DFT results

Fe-site Co (CoFe) in FeMnSi2 (P4/mmm) (1 in 8) was studied in optPBE-vdW, where its density of states within about 0.4 eV of the Fermi level equals 0.700 states/eV per atom.
AuPd3Mg4(11-20) (R-3m) (9.0 Å film) was studied in HSE06, where its calculated band gap equals 0.00 eV.
Within PET-OMat-S (machine-learned potential), CuPdZrMg(110) (F-43m) (6.8 Å film) is found to have a surface energy of 1.33 J/m2.
The (110) surface of FeCo3Ni2 (C2/m) (9.6 Å film) was studied in PBEsol, where its work function equals 4.66 eV.
Within PET-OMAD-S (machine-learned potential), Al6W2Ta3 (Cmmm) (remark: doubtful: the cell and its end members may not have kept one structure) is found to have an energy of mixing from Ta5Al6 and W5Al6 in the Cmmm structure of -2.214 meV/atom.
Within r2SCAN, a neutral Sb-on-In antisite (SbIn) in Al3InP2Sb2 (Cmm2) (32-atom cell) is found to have a calculated widest gap near the Fermi level of 0.389 eV and a calculated gap between filled and empty levels of 0.389 eV.
Measurements on undoped SnAlAgSe4 (tetragonal) find a band gap of 1.85 eV. Se-site I (ISe) in SnAlAgSe4 (I-4) (1 in 20) was studied in HSE06, where its calculated widest gap near the Fermi level equals 1.102 eV, its calculated gap between filled and empty levels equals 0.638 eV, its net spin moment of the cell equals 1 μB and its largest spin moment on one atom equals 0.194 μB.
O-site Cl (ClO) in CaOF (C2/m) (1 in 8) was studied in HSE06, where its calculated widest gap near the Fermi level equals 3.193 eV, its calculated gap between filled and empty levels equals 3.193 eV, its net spin moment of the cell equals 1 μB and its largest spin moment on one atom equals 0.776 μB.
Within mBEEF, AuCaP(11-20) (P6_3/mmc) (8.5 Å film) is found to have an electron affinity of 3.29 eV.
Within PBEsol, O-site As (AsO) (4-fold site) in hexagonal Gd2O3 (P-3m1) (1 in 18) is found to have a net spin moment of the cell of 85 μB and a largest spin moment on one atom of 6.879 μB.
Within r2SCAN, MoTa5 (Cmmm) is found to have a lattice constant a of 4.636 Å, a lattice constant b of 13.95 Å, a lattice constant c of 3.264 Å, a density of 15.75 g/cm³, a mean distance to the nearest neighbour of 2.800 Å and a shortest distance between two atoms of 2.761 Å.
Ta2Al2Mg4SeN7 (Cc) (middle pair) was studied in r2SCAN, where its shortest distance between the two Se atoms equals 4.834 Å.
AlYMgGe2(11-20) (P3m1) (6.4 Å film) was studied in HSE06 (remark: doubtful: it includes the strain energy of another functional's geometry), where its surface energy equals 1.15 J/m2.
S-site N (NS) in ordered Hf2Se0.5S0.5 (P-6m2) (1 in 4) was studied in MACE-MPA-0 (machine-learned potential), where its substitution energy equals 1.41 eV.
Within r2SCAN, Bi2Sn2Ca (R-3m) is found to have a volume of 32.7 Å³/atom.
The (10-11) surface of Ti4C (R-3m) (7.7 Å film) was studied in HSE06, where its density of states within about 0.2 eV of the Fermi level equals 0.592 states/eV per atom.